compound  theory  density of states within about 0.2 eV of the Fermi energy [states/eV per atom]  average Fermi velocity [10⁵ m/s]
α-titanium  r2SCAN meta-GGA  0.899  3.169